| compound | case | theory | remark | NH binding energy E_b (vs. free radical, E_F at the a-InGaZnO4 CBM, positive = bound) [eV] |
|---|---|---|---|---|
| oxygen vacancy after NH addition in the near-interface region of an all-amorphous SiO2-on-InGaZnO4 stack (model #2) | 2.3 Å into the amorphous InGaZnO4 from interface 1 | HSE06 | one site in one model; the defect moves or rebonds away from this site; an unsure charge correction; a lower structure may be missing; not checked against measurements | 3.62 |